HfNb₃N₂ in P4mm, No. 99; DFT (PBEsol); heat of formation -1.01 eV/atom
TaCo₃B₂ in P6/mmm, No. 191; HSE06 hybrid DFT; heat of formation -0.15 eV/atom
SbGaO₃ in R3m, No. 160; RPA@r2SCAN; heat of formation -1.68 eV/atom
Co₂Ir₃Al₄ in Pmmm, No. 47; DFT (PBEsol); heat of formation -0.26 eV/atom
NdRu₂CP in Cmcm, No. 63; DFT (PBEsol); heat of formation -0.68 eV/atom
Hg6Se5Te in P-3m1; r2SCAN meta-GGA (remark: doubtful); heat of formation -0.09 eV/atom
TaAg₆Al₅ in Cmmm, No. 65; MACE-MPA-0 (machine-learned potential); heat of formation 0.06 eV/atom
ordered GeHf₀.₅Zr₀.₅O₃ in Pm, No. 6; r2SCAN meta-GGA; heat of formation -2.70 eV/atom